First-principles data

PET-OMAD-S (machine-learned potential) run on tetragonal Au5Ta [#123] finished: compression modulus = 169 GPa
PET-OMAD-S (machine-learned potential) run on Sc6IrAg5 [Cmmm] finished: compression modulus = 95 GPa
DFT (PBEsol) run on tetragonal SbSc5Te4 [#87] finished: compression modulus = 70 GPa
DFT (PBEsol) run on rhombohedral AuIn4Sb [#166] finished: compression modulus = 51 GPa